Simulation summary

tetragonal Ba$_{2}$Ca$_{2}$P$_{2}$O (space group I4/mmm, #139) was studied in the RPA on formation and cohesion (on r²SCAN's orbitals), where its RPA cohesive energy equals 4.14 eV/atom and its ΔE$_{f}$^RPA equals -1.87 eV/atom.

monoclinic MgBe$_{2}$Se$_{3}$ (space group Cc, #9) was studied in the RPA on formation and cohesion (on r²SCAN's orbitals), where its RPA cohesive energy equals 3.62 eV/atom and its ΔE$_{f}$^RPA equals -1.14 eV/atom.

Li3N (space group P6/mmm) was studied in the RPA on formation and cohesion (on r²SCAN's orbitals), where its RPA cohesive energy equals 2.71 eV/atom and its ΔE$_{f}$^RPA equals -0.45 eV/atom. In experiments on Li3N (P6/mmm), the formation enthalpy is -164.4 kJ/mol (298 K).

HfTiRu2 (space group Fm-3m) was studied in the RPA on formation and cohesion (on r²SCAN's orbitals), where its RPA cohesive energy equals 6.80 eV/atom.